DFT results

1. NbB2 (niobium diboride) [P6/mmm, #191], interstitial Ge (Ge(i)) diffusion: r2SCAN magnetic moment of Ge (at the transition state) 0 μB, relaxation volume (at the transition state) 28.3 Å³, shortest Ge-B distance (at the transition state) 2.14 Å, shortest Ge-Nb distance (at the transition state) 2.55 Å